Calculated properties

Formula & Space group & Method & Volume [Å³/atom] \\
\hline
hafnium copper germanide Hf$_{2}$CuGe & P4/mmm & HSE06 hybrid DFT & 18 \\